{"formula": "Pt6ZnSb (platinum zinc antimonide)", "sg": "Fm-3m, #225", "xc": "r2SCAN meta-GGA", "calculated E_g [eV]": 0.00}
{"formula": "Lu7Ni2Te2 (lutetium nickel telluride)", "sg": "Imm2, #44", "xc": "r2SCAN meta-GGA", "remark": "the magnetic order is undecided", "largest atom-resolved magnetic moment [μB]": 0.03, "saturation magnetisation μ_0M_s [T]": 0.02, "magnitude of the spin polarisation P at the Fermi energy [%]": 6, "magnetic energy difference ΔE = E_other − E_FM (lowest-energy other order) [meV per magnetic atom]": 0.0}
{"formula": "calcium thiocyanate", "sg": "C2/c, #15", "xc": "r²SCAN+rVV10", "crystallographic density D_x [g/cc]": 2.21, "energy relative to competing phases [meV per atom]": 186, "cohesive energy [eV/atom]": 5.30}
{"formula": "Y2ScCu4Ge4", "sg": "Immm", "xc": "r2SCAN meta-GGA", "shear modulus μ [GPa]": 74, "tensile modulus [GPa]": 181}
{"formula": "IrGe4 (iridium germanide)", "sg": "P3121, #152", "case": "F(i)", "xc": "r2SCAN meta-GGA", "binding energy for single-F insertion [eV]": 2.06, "effective volume of one added fluorine atom [Å³]": 10.5, "Δμ_tot of the cell upon incorporation of a single F atom [μB]": 0.00}
{"formula": "Sc2VTe4 (scandium vanadium telluride)", "sg": "Cm, #8", "xc": "r2SCAN meta-GGA", "crystallographic density D_x [g/cc]": 5.53, "energy relative to competing phases [meV per atom]": 12, "cohesive energy [eV/atom]": 4.32}
{"formula": "LiSr2ReN4", "sg": "P21/m", "xc": "r²SCAN+rVV10", "E_form [eV/atom]": -1.07}
{"formula": "tetragonal perovskite SnTiO3", "xc": "r2SCAN meta-GGA", "E_form [eV/atom]": -2.46}
{"formula": "cubic indium monoarsenide", "sg": "F-43m, #216", "xc": "a search for surface states (r²SCAN+rVV10)", "semilocal-DFT surface bandgap [eV]": 0.13}
{"formula": "Hf5CN4", "sg": "R-3m", "xc": "r2SCAN meta-GGA", "crystallographic density D_x [g/cc]": 13.56, "energy relative to competing phases [meV per atom]": 27, "cohesive energy [eV/atom]": 7.67, "DOS at the Fermi level [per eV per atom]": 0.27}
{"formula": "Sr5Cu2O8", "sg": "I4/mmm", "xc": "r²SCAN+U", "crystallographic density D_x [g/cc]": 5.42, "energy relative to competing phases [meV per atom]": 39}
{"formula": "Sc5Sb2", "sg": "Cmcm", "case": "(010) surface", "xc": "BEEF-vdW, on RPBE's structures", "O adsorption energy (BEEF-vdW) [eV]": -1.68}